Simulation summary

K2AgAs (space group Cmcm); HSE06; calculated band gap E_g 1.82 eV
I2O5 (space group Fdd2); HSE06; calculated band gap E_g 4.68 eV
RbNb3O2N4 (space group C2/m); r2SCAN+rVV10; calculated band gap E_g 1.71 eV
MgZnS2 (space group Pna21); HSE06; calculated band gap E_g 3.96 eV
Ti3RhN (space group Cmcm); PBEsol; calculated band gap E_g 0.00 eV
PrRe4Si2 (space group Cmmm); PBE (remark: 4f levels left out); calculated band gap E_g 0.00 eV
orthorhombic VAg₂KS₄ (space group No. 28); HSE06; calculated band gap E_g 1.47 eV
Cs3BaBr5 (space group C2/c); HSE06; calculated band gap E_g 5.45 eV